According to r2SCAN+D3(BJ), GeIBr₂ [C2/m] (at a pressure of 4 GPa) (remark: without LO-TO splitting) has a top optical phonon of 334 cm⁻¹.
According to HSE06, Ta₄Cr₃ intermetallic [I4/mmm] has a density of states within about 0.2 eV of the Fermi level of 0.922 states/eV per atom.
At the sX-LDA level, NaGeO₆I [P312] shows a volume of 11.5 Å³ per atom.
According to r2SCAN, In₂SnTe₂S₃ [P1] has an energy of formation of -0.43 eV per atom.